Calculated properties

crystal, space group, functional, remark, result
kesterite Li₂CuPS₄, -, optB88-vdW, -, mh* (harmonic average over directions) 1.307 m0
Mg2BeHgZn2S6, C2, r²SCAN, -, mh* (harmonic average over directions) 0.641 m0; largest normal-mode wavenumber at the simulation cell's Brillouin-zone center 514.1 cm⁻¹
TlNbO₄, #13, GGA-PBEsol, doubtful, mh* (harmonic average over directions) 1.286 m0
Sc₂InGa₂N₅, #12, r²SCAN+D3(BJ)-ATM, doubtful, mh* (harmonic average over directions) 0.536 m0
W₂Mo₂Te₇Se, #6, rVV10, doubtful: two programs disagree under rVV10, mh* (harmonic average over directions) 1.528 m0
MgCdZn₂Te₄, #111, GGA-PBEsol, -, mh* (harmonic average over directions) 0.232 m0; GH 17.08 GPa; Young's modulus (Voigt–Reuss–Hill average) 45.35 GPa; C11 57.03 GPa; C12 36.16 GPa
Cs₄Ca₄SbPAs₂, #107, optPBE-vdW, doubtful, mh* (harmonic average over directions) 1.344 m0
Sn₃MgO₄, #38, vdW-DF3-opt2, -, mh* (harmonic average over directions) 0.923 m0
Ti3N4, C2/m, GLLB-SC, -, mh* (harmonic average over directions) 0.756 m0
CdZnHg₂STe₃, #38, HISS, -, mh* (harmonic average over directions) 0.181 m0; ΔE_mix vs. Amm2 CdHg₃STe₃ and Amm2 CdZn₃STe₃ 0.499 meV/atom
SrCdSn2O6, R3, r²SCAN, doubtful, mh* (harmonic average over directions) 2.167 m0
GaAlTe₂, #187, r²SCAN+D3(BJ), -, mh* (harmonic average over directions) 0.313 m0
Fr₂Li₃Cl₅, #12, GGA-PBEsol, -, mh* (harmonic average over directions) 1.622 m0; GH 9.59 GPa; Young's modulus (Voigt–Reuss–Hill average) 24.72 GPa; Poisson's ratio (Voigt–Reuss–Hill average) 0.289; polycrystalline P-wave velocity 2.841 km s⁻¹
chalcopyrite zinc silicon nitride, -, LDA+U, -, mh* (harmonic average over directions) 1.208 m0
CuHg₂GaTeS₃, #8, HSEsol, -, mh* (harmonic average over directions) 0.214 m0; ΔE_mix vs. I4̄2m CuHg₂GaTe₄ and I4̄2m CuHg₂GaS₄ 26.41 meV/atom
KNa₂AsS₄, #121, GGA-PBEsol, -, mh* (harmonic average over directions) 1.597 m0; C11 49.83 GPa; C12 15.53 GPa; C13 14.38 GPa; C33 26.37 GPa; C44 8.89 GPa